| crystal | space group | system | theory | remark | result |
|---|---|---|---|---|---|
| La2AsTe | P4/mmm | neutral As-on-Te antisite, 32-atom cell | r²SCAN | - | mean outward shift of the defect site's first shell of neighbours -0.121 Å; largest shift of a host atom 0.127 Å |
| Ni2Al9 | P21/c | neutral Al vacancy (site 5 of 5), 44-atom cell | r²SCAN | doubtful: the result may have an error that comes from the set-up or the analysis | mean outward shift of the defect site's first shell of neighbours 0.084 Å |
| Sc2HfB6 | P6/mmm | neutral Sc vacancy, 27-atom cell | r²SCAN | - | mean outward shift of the defect site's first shell of neighbours 0.029 Å; largest shift of a host atom 0.051 Å |
| Ta4VMoC4 | P-1 | neutral Ta vacancy (site 1 of 2), 30-atom cell | r²SCAN | - | mean outward shift of the defect site's first shell of neighbours 0.003 Å; largest shift of a host atom 0.088 Å |
| Al3Ga2PAs4 | R3m | neutral As-site vacancy (site 4 of 4), 70-atom cell | HSE06 | - | mean outward shift of the defect site's first shell of neighbours -0.247 Å; largest shift of a host atom 0.287 Å |
| GaCsSe2 | C2/c | neutral Cs-site vacancy, 32-atom cell | r²SCAN | - | mean outward shift of the defect site's first shell of neighbours 0.021 Å; largest shift of a host atom 0.291 Å |
| NiIrScY | F-43m | neutral Ni-on-Ir antisite defect, 32-atom cell | r²SCAN | - | mean outward shift of the defect site's first shell of neighbours -0.010 Å; largest shift of a host atom 0.043 Å |
| GaAgPd2Sc4 | R-3m | neutral Sc-on-Pd antisite defect, 32-atom cell | r²SCAN | - | mean outward shift of the defect site's first shell of neighbours 0.014 Å; largest shift of a host atom 0.368 Å |
| In8P7As | Pmmm | neutral In vacancy (site 3 of 4), 32-atom cell | r²SCAN | - | mean outward shift of the defect site's first shell of neighbours 0.134 Å; largest shift of a host atom 0.181 Å |
| BiIn2Ca | P4/mmm | neutral Ca-on-Bi antisite defect, 32-atom cell | r²SCAN | - | mean outward shift of the defect site's first shell of neighbours -0.005 Å; largest shift of a host atom 0.166 Å |
| PtRu | P4/nmm | neutral Ru-site vacancy, 36-atom cell | r²SCAN | - | mean outward shift of the defect site's first shell of neighbours -0.027 Å; largest shift of a host atom 0.059 Å |
| MoOCl3 | P21/c | neutral O vacancy, 40-atom cell | r²SCAN+rVV10 | - | mean outward shift of the defect site's first shell of neighbours 0.592 Å; largest shift of a host atom 0.593 Å |
| YNi3AlB | P6/mmm | neutral Al-on-Y antisite (next to 6 B, 12 Ni and 2 Y), 36-atom cell | r²SCAN | - | mean outward shift of the defect site's first shell of neighbours -0.060 Å; largest shift of a host atom 0.160 Å |
| Ga8Te3Se4S | Pm | neutral Te-site vacancy (site 3 of 3), 32-atom cell | r²SCAN+D3(BJ) | - | mean outward shift of the defect site's first shell of neighbours -0.134 Å; largest shift of a host atom 0.522 Å |
| Ga3Ti5 | C2/c | neutral Ga-site vacancy (next to 2 Ga and 8 Ti), 32-atom cell | r²SCAN | - | mean outward shift of the defect site's first shell of neighbours -0.024 Å; largest shift of a host atom 0.139 Å |
| Tl2MnCl2Br4 | I4/mmm | neutral Br vacancy, 36-atom cell | r²SCAN | - | mean outward shift of the defect site's first shell of neighbours 0.012 Å; largest shift of a host atom 0.484 Å |
| SnRhAgS4 | Imma | neutral S-on-Rh antisite defect, 28-atom cell | r²SCAN | - | mean outward shift of the defect site's first shell of neighbours 0.138 Å; largest shift of a host atom 0.193 Å |
| In2PtY6 | P-62m | neutral In-site vacancy, 27-atom cell | r²SCAN | - | mean outward shift of the defect site's first shell of neighbours -0.098 Å; largest shift of a host atom 0.381 Å |
| MnCoCaGe2 | I-4m2 | neutral Co-site vacancy, 25-atom cell | r²SCAN | - | mean outward shift of the defect site's first shell of neighbours -0.025 Å; largest shift of a host atom 0.143 Å |
| AgS2 | Pa-3 | neutral Ag-on-S antisite, 24-atom cell | r²SCAN | - | mean outward shift of the defect site's first shell of neighbours 0.123 Å; largest shift of a host atom 0.207 Å |
| Pt9Hf2Sc | P4/mmm | neutral Hf-site vacancy, 24-atom cell | r²SCAN | - | mean outward shift of the defect site's first shell of neighbours -0.034 Å; largest shift of a host atom 0.132 Å |
| WSn3Cd3O12 | R3 | neutral Cd-site vacancy, 38-atom cell | HSE06 | - | mean outward shift of the defect site's first shell of neighbours 0.155 Å; largest shift of a host atom 0.632 Å |
| Zn5Zr4Sc | P4/mmm | neutral Zr-on-Sc antisite defect, 40-atom cell | r²SCAN | - | mean outward shift of the defect site's first shell of neighbours 0.019 Å; largest shift of a host atom 0.023 Å |
| Ba2Cu4GeSb3 | P-4m2 | neutral Cu vacancy (site 1 of 3), 30-atom cell | r²SCAN | - | mean outward shift of the defect site's first shell of neighbours 0.035 Å; largest shift of a host atom 0.076 Å |
| Hf3TiS7Se | Cm | neutral S vacancy (site 6 of 7), 36-atom cell | r²SCAN+D3(BJ) | - | mean outward shift of the defect site's first shell of neighbours 0.350 Å; largest shift of a host atom 0.381 Å |
| Al4CuCo3 | P4/mmm | neutral Cu-on-Al antisite defect (8-fold site), 32-atom cell | r²SCAN | - | mean outward shift of the defect site's first shell of neighbours 0.008 Å; largest shift of a host atom 0.047 Å |
| Zr8C3N5 | Cm | neutral C-site vacancy (site 3 of 3), 48-atom cell | r²SCAN | - | mean outward shift of the defect site's first shell of neighbours 0.104 Å; largest shift of a host atom 0.116 Å |
| CuHg2GaSe4 | I-42m | neutral Se vacancy, 32-atom cell | r²SCAN | - | mean outward shift of the defect site's first shell of neighbours -0.171 Å; largest shift of a host atom 0.853 Å |
| NbTaO5 | Cc | neutral O-site vacancy (site 5 of 5), 28-atom cell | HSE06 | - | mean outward shift of the defect site's first shell of neighbours 0.743 Å; largest shift of a host atom 1.201 Å |
| BiTiSe2 | P-6m2 | neutral Ti-on-Bi antisite defect, 36-atom cell | r²SCAN | - | mean outward shift of the defect site's first shell of neighbours -0.165 Å; largest shift of a host atom 0.264 Å |
| AlZn3Ag4Ca2 | P-4m2 | neutral Ag-site vacancy (site 2 of 3), 30-atom cell | r²SCAN | - | mean outward shift of the defect site's first shell of neighbours -0.066 Å; largest shift of a host atom 0.160 Å |
| AlGa5Sc2 | Pbam | neutral Sc-site vacancy, 32-atom cell | r²SCAN | - | mean outward shift of the defect site's first shell of neighbours -0.108 Å; largest shift of a host atom 0.124 Å |